Simulation summary

crystal & space group & method & result & experiment \\
\hline
CrMo5Si2 & P-4m2 & GGA-PBE & V/N 14.3 Å³ per atom & - \\
rock-salt ScN & - & GGA-PBEsol & a-axis lattice constant 4.473 angstrom; ρ_calc 4.378 g/cm³; mean distance to the closest neighbouring atom 2.236 angstrom; average distance between Sc and its 6 nearest neighbours 2.236 angstrom & a = 4.502 Å (rocksalt), density = 4.21 g/cm³ (cubic, theoretical density) \\